Formula, Symmetry, Method, Result
monoclinic BiIn3S4, "Cc, #9", G0W0 with spin-orbit coupling, calculated energy band gap 1.18 eV
ScIr2In, Fm-3m, r2SCAN, enthalpy of formation -0.73 eV atom⁻¹